Calculated properties

TiRh4Zn2Al (P4/mmm) | r2SCAN meta-GGA | calculated band-gap energy: 0.00 eV
Rh2Al5 (P63/mmc), (0001) surface, ending in half a plane of Al over 3 Al | r2SCAN meta-GGA | workfunction: 3.78 eV
monoclinic HfO2 (P21/c), In on Hf's site next to interstitial Cu | HSE06 hybrid DFT (remark: the host may rearrange around In_Hf–Cu_i(-3); some electrons of In_Hf–Cu_i(-3) may be the host's own; a lower state of In_Hf–Cu_i(-3) may be missing) | total magnetic moment in charge state -3: 1 Bohr magnetons
CNOZr6 (P4_2nm), (001) surface plane, outermost layer Zr2N, subsurface Zr2C | r2SCAN meta-GGA | workfunction: 3.04 eV